Computed values

When cubic CoSi (cobalt silicide) (space group P2_13) (off-stoichiometric, +0.2 at.% Co) is calculated with RPBE + dilute-defect thermodynamics (remark: the same calculation in r2SCAN missed its lab check on diffusion in compounds), the sum of effective vacancy formation energy and migration energy for diffusion via Co vacancies at 300 °C is 4.76 eV, the sum of effective vacancy formation energy and migration energy for diffusion via Si vacancies at 300 °C is 1.89 eV, the Arrhenius activation energy of Co antisite-vacancy pair diffusion at 300 °C, including defect formation and migration is 1.85 eV, the Arrhenius activation energy of Si antisite-vacancy pair diffusion at 300 °C, including defect formation and migration is 9.48 eV, the E_a = E_f + E_m for diffusion by the Co interstitial mechanism at 300 °C, effective value is 4.71 eV and the E_a = E_f + E_m for diffusion by the Si interstitial mechanism at 300 °C, effective value is 7.08 eV.